First-principles data

La5 Sb1 Si2 in Fmmm, point defect Ge_Si, 1 in 8; SOGGA; density of states N(E) averaged over approximately EF ± 0.4 eV: 1.173 states/eV per atom
Pd1 Te4 Zr1 in P3̄m1, point defect Hf_Zr, 1 in 4; DFT (LDA); density of states N(E) averaged over approximately EF ± 0.4 eV: 0.469 states/eV per atom
Fe1 Ga1 Zr4 in P4/mcc; HISS; density of states N(E) averaged over approximately EF ± 0.4 eV: 0.727 states/eV per atom
Au1 Ba1 Ge1 Zn2 in I4mm, point defect Ag_Au, 1 in 5; PBEsol+D3(BJ); density of states N(E) averaged over approximately EF ± 0.4 eV: 0.392 states/eV per atom
Fe3Co4 in R-3m, Mn substituting for Co (site 2 of 2), 1 in 16; r2SCAN+rVV10; density of states N(E) averaged over approximately EF ± 0.4 eV: 0.479 states/eV per atom; spin polarization near EF: -47.01 %; total spin moment per cell: 65.52 Bohr magnetons; largest atomic spin magnetic moment: 3.281 Bohr magnetons
In1 Zn5 Zr6 in Immm; HSEsol; density of states N(E) averaged over approximately EF ± 0.4 eV: 0.486 states/eV per atom
Ni2 Sn1 Ti1 in Fm3̄m, point defect Ta_Ti, 1 in 8; DFT (r2SCAN); density of states N(E) averaged over approximately EF ± 0.4 eV: 0.576 states/eV per atom
Hf1 Pd1 Zn2 in F4̄3m; DFT (r2SCAN); density of states N(E) averaged over approximately EF ± 0.4 eV: 0.381 states/eV per atom
V8 Zn1 in I4/mmm; hybrid DFT (HSE06); density of states N(E) averaged over approximately EF ± 0.4 eV: 0.861 states/eV per atom
Zr7P4 in P-1, As substituting for P (site 4 of 4), 1 in 16; WC; density of states N(E) averaged over approximately EF ± 0.4 eV: 0.696 states/eV per atom
Bi1 O6 Ru2 Sc1 in R3, point defect Al_Sc, 1 in 4; DFT (r2SCAN) (remark: doubtful: the average over energy may be far from the value at the Fermi level itself, and can even change the other way); density of states N(E) averaged over approximately EF ± 0.4 eV: 0.630 states/eV per atom
In3 Pd12 Sn1 in P4/mmm, point defect Ge_In (site 1 of 2), 1 in 6; N12; density of states N(E) averaged over approximately EF ± 0.4 eV: 0.684 states/eV per atom
B2 La3 Pt9 Zn1 in P3̄m1, point defect Cl_B, 1 in 4; OFR2; density of states N(E) averaged over approximately EF ± 0.4 eV: 0.268 states/eV per atom
In1 Ti3 in Fm3̄m, point defect Ti_In (q = 0), 32-atom cell; DFT (r2SCAN) (remark: doubtful); density of states N(E) averaged over approximately EF ± 0.4 eV: 0.930 states/eV per atom; spin polarization near EF: -17.88 %; total spin moment per cell: 20.43 Bohr magnetons; largest atomic spin magnetic moment: 1.648 Bohr magnetons
La2RuN3 in Immm, S substituting for N (next to 2 Ru), 1 in 15; HISS (remark: doubtful: the run may have ended in a false, metastable or unconverged electronic or spin state); density of states N(E) averaged over approximately EF ± 0.4 eV: 0.251 states/eV per atom
Al1 N1 Zr3 in Cmcm, point defect Pb_Zr (14-fold site), 16.7% Pb; DFT-PBEsol; density of states N(E) averaged over approximately EF ± 0.4 eV: 0.611 states/eV per atom
O2 Pd1 Rh1 in R3̄m; DFT-PBEsol; density of states N(E) averaged over approximately EF ± 0.4 eV: 0.294 states/eV per atom
SrYPt2Ga2 in C2/m; DFT-PBEsol; density of states N(E) averaged over approximately EF ± 0.4 eV: 0.588 states/eV per atom
Ag4 Se5 Sn2 in P1̄, point defect S_Se (next to 6 Sn), 1 in 15; hybrid DFT (HSE06); density of states N(E) averaged over approximately EF ± 0.4 eV: 0.411 states/eV per atom
S8 V5 in C2/m, point defect Au_S (site 2 of 3), 1 in 16; DFT-PBEsol (remark: doubtful: it relaxed to a cell whose proportions differ from the given one's by over 8%); density of states N(E) averaged over approximately EF ± 0.4 eV: 0.651 states/eV per atom; spin polarization near EF: 14.42 %; total spin moment per cell: 2.43 Bohr magnetons; largest atomic spin magnetic moment: 1.327 Bohr magnetons
L12 FePd₃, point defect Ni_Fe, 25% Ni; HISS (remark: doubtful: the cells may be in different spin or electronic states, so their differences needn't come from the stated change); density of states N(E) averaged over approximately EF ± 0.4 eV: 0.511 states/eV per atom; spin polarization near EF: -62.02 %; total spin moment per cell: 15.28 Bohr magnetons; largest atomic spin magnetic moment: 3.654 Bohr magnetons
Mo8 Nb1 W2 in C2/m; SOGGA; density of states N(E) averaged over approximately EF ± 0.4 eV: 0.562 states/eV per atom
Ag1 Al2 La1 Pd1 in Cmme; DFT (r2SCAN); density of states N(E) averaged over approximately EF ± 0.4 eV: 0.622 states/eV per atom
Se8 Sn2 Ta1 Zr1 in P2/m, point defect v_Se (q = 0) (next to 2 Sn and 1 Ta), 36-atom cell; r2SCAN+D3(BJ)+SOC; density of states N(E) averaged over approximately EF ± 0.4 eV: 0.170 states/eV per atom
Zr2Nb3Fe in R-3m; DFT (LDA); density of states N(E) averaged over approximately EF ± 0.4 eV: 0.941 states/eV per atom
Hf2 Sb3 Zr3 in P6₃/mcm, point defect v_Zr (q = 0), 32-atom cell; DFT-PBEsol; density of states N(E) averaged over approximately EF ± 0.4 eV: 0.729 states/eV per atom
Hf4 Mn1 in I4/m; r2SCAN-L; density of states N(E) averaged over approximately EF ± 0.4 eV: 0.985 states/eV per atom
Ag3SF2 in C2/m; DFT (r2SCAN); density of states N(E) averaged over approximately EF ± 0.4 eV: 0.251 states/eV per atom
Cu1 Pt1 Sb1 in F4̄3m, point defect v_Pt (q = 0), 24-atom cell; DFT-PBEsol; density of states N(E) averaged over approximately EF ± 0.4 eV: 0.490 states/eV per atom
Ag2 Ba2 Sr1 in P4/mbm, point defect v_Ag (q = 0), 30-atom cell; DFT-PBEsol; density of states N(E) averaged over approximately EF ± 0.4 eV: 0.803 states/eV per atom
La2AsSb in R-3m, Bi substituting for Sb, 1 in 7; OFR2; density of states N(E) averaged over approximately EF ± 0.4 eV: 0.159 states/eV per atom
Fe1 La1 Si3 in I4mm; DFT (r2SCAN); density of states N(E) averaged over approximately EF ± 0.4 eV: 0.450 states/eV per atom